Simulation summary

According to MACE-MPA-0 (machine-learned potential), Ru2GeTa [P4/mmm] (remark: without LO-TO splitting) has a maximum zone-center phonon frequency (no LO-TO splitting) of 226 1/cm.
According to DFT (PBEsol), B1 HfN (remark: without LO-TO splitting) has a maximum zone-center phonon frequency (no LO-TO splitting) of 511 1/cm.